Simulation summary

the gas-phase dissociation GeMeF3⁻ → GeF3⁻ + CH3 was studied in ωB97M-V//ωB97X-D3(BJ) (remark: not checked against measurements), where its dissociation energy at 0 K equals 0.29 eV. Within HSE06 on r2SCAN geometries, an In atom (neighbours O at 1.98, 2.10, 2.10, 2.28 and 2.56 Å; nearest metal Ga at 3.08 Å; 2.72 Å from the defect) at an O vacancy holding one H (charge 0; as H on metal; the missing O was bonded to 3 In and 1 Ga; nearest metals In at 2.2 Å, Ga at 2.5 Å, In at 2.7 Å, In at 2.9 Å and Zn at 3.4 Å) in amorphous In-Ga-Zn oxide (In:Ga:Zn = 5:1:6) (remark: a learned potential made the glass; it may ionize in a larger cell; this form is never the stable one in HSE06) is found to have a net s spin on the atom (in its PAW sphere) of 0.003 electrons, a net p spin on the atom (in its PAW sphere) of 0.001 electrons and a net d spin on the atom (in its PAW sphere) of 0.000 electrons. Within ωB97M-V//ωB97X-D3(BJ), the gas-phase ion-pair formation e⁻ + NEtMe2 → (CH3)2NCHCH3⁺ + H⁻ + e⁻ (parent molecule: ethyldimethylamine) (remark: not checked against measurements) is found to have a thermochemical threshold energy at 0 K of 8.17 eV. Within ωB97M-V//ωB97X-D3(BJ), the dissociative attachment of a free electron to GaCl2(NC4H8) (gas phase, products GaCl(NC4H8)⁻ and Cl) (ligand: pyrrolidino) (remark: not checked against measurements) is found to have a thermochemical threshold energy at 0 K of 1.93 eV. An In atom (bonded to 5 O; 2.71 Å from the defect) at interstitial H (charge +1; as a hydroxyl; nearest metals Zn at 2.3 Å, In at 2.7 Å, Zn at 2.7 Å, Zn at 2.8 Å and In at 2.8 Å) in indium zinc oxide (amorphous, 1 In per 3 Zn) was studied in HSE06 on r2SCAN geometries (remark: such values missed their lab check, which had only other elements; a learned potential made the glass), where its quadrupole coupling C_Q of ¹¹⁵In equals 252 MHz. A C atom (in C6H5S; bonded to 2 C and S, and to Ru of the surface) of reacted PhSH (split into C6H5S (on O and Ru) and H (on Ru)) on Ru(0001)-p(2×2)-O (θ = 1/4, hcp sites) (coverage 0.99 per nm²) was studied in RPBE ΔSCF on r2SCAN+rVV10 geometries (remark: its lab check passed, but had no case like this; other products may be lower), where its core-level C 1s binding energy (from the Fermi level, calibrated to one measured line) equals 284.24 eV. Within r2SCAN ΔSCF, an O atom (bonded to 1 Si at 1.66 Å and 2 Hf at 2.23 to 2.27 Å; bonded to the added Si; 2.0 Å into the amorphous HfO2 from the electrode's outer plane) at Si on Ti's site (0.9 Å outside the electrode's outer plane) in a stack of amorphous HfO2 between TiN(001) electrodes with 5.2 more O per nm² (remark: atoms' shifts narrowly missed their lab check; one small model of the interface; the stack has a lower, rebuilt form; includes a wider rearrangement of the stack; atoms move off their sites; the oxide's binding energies are probably too high) is found to have a core-level O 1s binding energy (from the Fermi level, calibrated to one measured line) of 530.62 eV. the gas-phase reaction Bi(SMe)3 → Bi(SMe)2 + SMe was studied in a collision-limit estimate on r2SCAN-D4//PBE0-D3(BJ) (remark: not checked against measurements), where its log10 of an upper bound on the high-pressure rate constant in s⁻¹ (200 °C) equals -3.8, its log10 of an upper bound on the high-pressure rate constant in s⁻¹ (300 °C) equals 0.2 and its log10 of an upper bound on the high-pressure rate constant in s⁻¹ (400 °C) equals 3.0. Cleavage through a sheet of Bi on Si sites in the (111) plane of Si (Fd-3m) (1.95 Bi per nm² or 1 per 4 primitive cells of the plane, neutral cell, cut between atomic planes 2.36 Å apart, with Bi in the crystal before cleaving) was studied in r²SCAN, where its Bader charge of Bi equals -0.26 e, its shortest Bi-Si distance equals 2.607 Å and its expansion normal to the sheet equals 0.14 Å. Within r²SCAN, Na interstitial at the (111) CTB in zinc telluride (F-43m) (a rotation twin, charge +1) (remark: not checked against measurements) is found to have a segregation energy (on the lowest site in the fault, negative if bound, from the side of the polar fault on which the guest's energy is lower) of -0.187 eV. monoclinic ZrO2 (P21/c) alloyed with Si at 18.8% of the metal sites (stress-free, one quasi-random Zr26Si6O64 cell) was studied in r²SCAN (remark: not checked against measurements; the monoclinic phase is strongly distorted; a more distorted form of the stress-free monoclinic phase is lower), where its mean optical permittivity equals 4.61. Bis(cyclopentadienyl)ruthenium adsorbed on a full inhibitor layer of 3-hexyne (bound by hexyne → C6H9* + ½ H2; 2.8 per nm²) on pristine TiN(100) (1.78 nm² cell) was studied in r2SCAN+rVV10 (remark: its electronic state is in doubt), where its shortest distance from the molecule's H to an inhibitor's C equals 2.65 Å, its height of the precursor's Ru above the undisturbed layer's top heavy atom equals 1.6 Å and its net Bader charge of the adsorbed molecule equals 0.01 e. a rearranged model of free-OH-bearing amorphous SiO2 with HF adsorbed at an areal density of 2.8 nm⁻² (1.45 nm² cell) was studied in RPBE//r2SCAN+rVV10 (remark: a rebuilt layer, which a real surface needn't reach; one patch of a glass that a learned potential made), where its shift of the vacuum level from the unmodified surface (against the potential deep in the slab) equals 0.31 eV. Within LAK on r2SCAN geometries, an O atom (bonded to 1 In, 1 Ga and 1 Zn; 2.67 Å from the defect) at an O vacancy (charge +2; the missing O was bonded to 1 Ga and 2 Zn; nearest metals Zn at 2.2 Å, Ga at 2.5 Å, Zn at 2.8 Å, Ga at 3.1 Å and Ga at 3.5 Å) in amorphous InGaZnO4 (remark: such values missed their lab check; a learned potential made the glass) is found to have a quadrupole coupling C_Q of ¹⁷O of 4.62 MHz. Within harmonic transition-state theory on optB88-vdW//rev-vdW-DF2, the reaction Mo(N(CH3)2)3* → Mo(N(CH3)2)2* + N(CH3)2* on Mo/N-terminated β-Mo2N(001) (remark: the same calculation in rev-vdW-DF2 missed its lab check on barriers; the program warned about an electronic state) is found to have a log10 of the forward rate constant in s⁻¹ (200 °C) of 4.4, a log10 of the forward rate constant in s⁻¹ (300 °C) of 6.0, a log10 of the forward rate constant in s⁻¹ (400 °C) of 7.1 and a log10 of the backward rate constant in s⁻¹ (300 °C, per site at unit coverages) of 6.9. Within ωB97M-V without VV10//ωB97X-D3(BJ), gaseous SiF(NMe2) (name: (dimethylamido)fluorosilicon) is found to have a dipole moment of 2.50 D.